Computed values

We ran PBEsol on the Ti-Hg-Cu compound TiHg2Cu3 (space group P-3m1) and found that its density of states within about 0.2 eV of the Fermi level is 0.622 states/eV per atom, its shear modulus (Hill average) is 26.21 GPa, its Young's modulus (Hill average) is 73.65 GPa, its elastic constant C11 is 210.2 GPa, its elastic constant C12 is 103.7 GPa and its elastic constant C13 is 81.95 GPa.